Calculated properties

compound  space group  case  theory  result
CdSiN2  R-3m  using the CdCN2 cell parameters  DFT-PBEsol  single-crystal elastic constant C44 -60.56 GPa
TaRh6Ga  P4/mmm  -  PET-OMat-S (machine-learned potential)  single-crystal elastic constant C44 147.0 GPa; νH 0.304; longitudinal sound velocity vl (polycrystalline) 5.325 km/s; transverse wave speed cT in a polycrystalline solid 2.824 km/s; elastic-constant Debye temperature TD 385.4 K
Ag12Bi3Sn  P4/mmm  -  PET-OMat-S (machine-learned potential)  single-crystal elastic constant C44 21.91 GPa; νH 0.371; longitudinal sound velocity vl (polycrystalline) 3.022 km/s; transverse wave speed cT in a polycrystalline solid 1.366 km/s; elastic-constant Debye temperature TD 167.5 K
Nb4Co3PtSi8  I-42m  -  PET-OMat-S (machine-learned potential)  single-crystal elastic constant C44 116.0 GPa; νH 0.246; longitudinal sound velocity vl (polycrystalline) 6.503 km/s; transverse wave speed cT in a polycrystalline solid 3.772 km/s; elastic-constant Debye temperature TD 513.3 K
InAl2  P-3m1  -  PET-MAD-S 1.6 (machine-learned potential)  single-crystal elastic constant C44 7.47 GPa; νH 0.420
Mg3Hg3Se5Te  P3m1  -  MACE-MPA-0 (machine-learned potential)  single-crystal elastic constant C44 12.19 GPa; νH 0.340; longitudinal sound velocity vl (polycrystalline) 3.266 km/s; transverse wave speed cT in a polycrystalline solid 1.608 km/s; elastic-constant Debye temperature TD 172.8 K
Sc2GaAlN4  I-4  -  MACE-MPA-0 (machine-learned potential)  single-crystal elastic constant C44 76.95 GPa; νH 0.342; longitudinal sound velocity vl (polycrystalline) 7.186 km/s; transverse wave speed cT in a polycrystalline solid 3.518 km/s; elastic-constant Debye temperature TD 502.8 K
Cd7STe6  I-4m2  -  Stillinger-Weber (force field)  single-crystal elastic constant C44 25.43 GPa; νH 0.292; longitudinal sound velocity vl (polycrystalline) 3.574 km/s; transverse wave speed cT in a polycrystalline solid 1.936 km/s; elastic-constant Debye temperature TD 201.4 K
Hg3Zn2STe4  R3m  -  PET-OMAD-S (machine-learned potential)  single-crystal elastic constant C44 13.73 GPa; νH 0.364; longitudinal sound velocity vl (polycrystalline) 2.995 km/s; transverse wave speed cT in a polycrystalline solid 1.385 km/s; elastic-constant Debye temperature TD 149.3 K
BaCdNH  P63mc  -  PET-MAD-S 1.6 (machine-learned potential)  single-crystal elastic constant C44 32.39 GPa; νH 0.262; longitudinal sound velocity vl (polycrystalline) 3.950 km/s; transverse wave speed cT in a polycrystalline solid 2.243 km/s; elastic-constant Debye temperature TD 279.3 K
AgCu  P4/mmm  -  PET-OMAD-S (machine-learned potential)  single-crystal elastic constant C44 68.66 GPa; νH 0.356; longitudinal sound velocity vl (polycrystalline) 4.286 km/s; transverse wave speed cT in a polycrystalline solid 2.024 km/s; elastic-constant Debye temperature TD 281.2 K
RbLiZrF6  P312  -  PET-MAD-S 1.6 (machine-learned potential)  single-crystal elastic constant C44 14.63 GPa; νH 0.300; longitudinal sound velocity vl (polycrystalline) 3.771 km/s; transverse wave speed cT in a polycrystalline solid 2.015 km/s; elastic-constant Debye temperature TD 260.1 K